{"compound": "Fe2SeS", "space_group": "P-6m2, no. 187", "system": "constrained to the Ti2SeS lattice", "method": "PBE", "density of states within about 0.2 eV of the Fermi level [states/eV per atom]": 1.132, "mean Fermi velocity [10⁵ m/s]": 2.220, "spin polarisation near the Fermi level [%]": -30.06, "largest spin moment on one atom [μB]": 2.952}
{"compound": "PdPt2", "space_group": "P-3m1, no. 164", "system": "constrained to the PdNi2 lattice", "method": "PBE", "density of states within about 0.2 eV of the Fermi level [states/eV per atom]": 1.332, "mean Fermi velocity [10⁵ m/s]": 4.463}
{"compound": "Ag4AsCl", "space_group": "R-3m, no. 166", "method": "MS2", "density of states within about 0.2 eV of the Fermi level [states/eV per atom]": 0.188}
{"compound": "Sn3C3Si2", "space_group": "P3m1", "method": "PBEsol", "density of states within about 0.2 eV of the Fermi level [states/eV per atom]": 0.285}
{"compound": "SnCdS2", "space_group": "P4/mmm, no. 123", "method": "r2SCAN+rVV10", "density of states within about 0.2 eV of the Fermi level [states/eV per atom]": 0.156, "shear modulus (Hill average) [GPa]": 32.90, "Young's modulus (Hill average) [GPa]": 85.43, "elastic constant C11 [GPa]": 112.9, "elastic constant C12 [GPa]": 67.50, "elastic constant C13 [GPa]": 31.97}
{"compound": "Mg2Cu3O5", "space_group": "Imm2", "method": "PBEsol", "remark": "doubtful", "density of states within about 0.2 eV of the Fermi level [states/eV per atom]": 0.381}
{"compound": "CuBaH3", "space_group": "Pm-3m, no. 221", "method": "PBE", "remark": "doubtful", "density of states within about 0.2 eV of the Fermi level [states/eV per atom]": 0.063}
{"compound": "FeCoSi4", "space_group": "R-3m, no. 166", "system": "biaxially strained by +1.2% in the (0001) plane", "method": "LDA", "density of states within about 0.2 eV of the Fermi level [states/eV per atom]": 0.586}
{"compound": "MgSnAs2", "space_group": "P3m1", "method": "PBEsol+D3", "density of states within about 0.2 eV of the Fermi level [states/eV per atom]": 0.091}
{"compound": "TiMoSe4", "space_group": "P-6m2, no. 187", "system": "constrained to the WMoSe4 lattice", "method": "LDA", "density of states within about 0.2 eV of the Fermi level [states/eV per atom]": 0.282}
{"compound": "GeC", "space_group": "Cm, no. 8", "system": "+1.2% [010] uniaxial strain", "method": "PBEsol", "density of states within about 0.2 eV of the Fermi level [states/eV per atom]": 0.160, "energy relative to the unstrained cell [meV/atom]": 1.417, "uniaxial stress, positive in tension [GPa]": 3.601}
{"compound": "FePtB2", "space_group": "Amm2, no. 38", "method": "PBEsol", "density of states within about 0.2 eV of the Fermi level [states/eV per atom]": 0.431, "mean Fermi velocity [10⁵ m/s]": 3.301, "spin polarisation near the Fermi level [%]": -14.65, "largest spin moment on one atom [μB]": 1.190}
{"compound": "Si4C", "space_group": "C2/m, no. 12", "system": "under 9 GPa pressure", "method": "GFN1-xTB (tight binding)", "density of states within about 0.2 eV of the Fermi level [states/eV per atom]": 0.216}
{"compound": "ZrNbSi2", "space_group": "Pmmm, no. 47", "method": "r2SCAN+rVV10", "density of states within about 0.2 eV of the Fermi level [states/eV per atom]": 0.520, "mean Fermi velocity [10⁵ m/s]": 5.596}
{"compound": "Ti2CGe MAX phase", "space_group": "P63/mmc", "system": "+3% uniaxial strain along [0001]", "method": "LAK", "remark": "doubtful", "density of states within about 0.2 eV of the Fermi level [states/eV per atom]": 0.386}
{"compound": "Mn6IrNi", "space_group": "P4/mmm, no. 123", "method": "PBE", "density of states within about 0.2 eV of the Fermi level [states/eV per atom]": 1.314, "spin polarisation near the Fermi level [%]": 6.38, "largest spin moment on one atom [μB]": 0.637}
{"compound": "NbP", "space_group": "P-6m2, no. 187", "system": "constrained to the MoP lattice", "method": "PBEsol", "density of states within about 0.2 eV of the Fermi level [states/eV per atom]": 0.287, "mean Fermi velocity [10⁵ m/s]": 3.733, "shear modulus (Hill average) [GPa]": 133.4, "Young's modulus (Hill average) [GPa]": 347.3, "elastic constant C11 [GPa]": 354.8, "elastic constant C12 [GPa]": 211.9}
{"compound": "Ti2NiCu", "space_group": "P4/mmm", "method": "PBE", "density of states within about 0.2 eV of the Fermi level [states/eV per atom]": 1.430, "mean Fermi velocity [10⁵ m/s]": 2.270}
{"compound": "Al2WMo", "space_group": "C2/m, no. 12", "system": "biaxially strained by +1% in the (001) plane", "method": "PBE", "density of states within about 0.2 eV of the Fermi level [states/eV per atom]": 0.521, "mean Fermi velocity [10⁵ m/s]": 6.211}
{"compound": "hexagonal close-packed Lu", "system": "-0.75% [0001] uniaxial strain", "method": "PBEsol", "density of states within about 0.2 eV of the Fermi level [states/eV per atom]": 1.702, "mean Fermi velocity [10⁵ m/s]": 3.019}
{"compound": "LiMg2Ag", "space_group": "Fm-3m, no. 225", "system": "+1.5% [111] uniaxial strain", "method": "r2SCAN", "density of states within about 0.2 eV of the Fermi level [states/eV per atom]": 0.322, "mean Fermi velocity [10⁵ m/s]": 10.92, "energy relative to the unstrained cell [meV/atom]": 1.011, "uniaxial stress, positive in tension [GPa]": 1.345}
{"compound": "K2PdF4", "space_group": "I4/mmm, no. 139", "method": "PBE", "density of states within about 0.2 eV of the Fermi level [states/eV per atom]": 0.250}
{"compound": "Nb3Se4S2", "system": "isolated sheet", "method": "PBE", "density of states within about 0.2 eV of the Fermi level [states/eV per atom]": 0.604}
{"compound": "LiPtF6", "space_group": "R-3", "system": "-0.5% uniaxial strain along [0001]", "method": "PBE", "density of states within about 0.2 eV of the Fermi level [states/eV per atom]": 1.008, "energy relative to the unstrained cell [meV/atom]": 0.024, "uniaxial stress, positive in tension [GPa]": -0.186}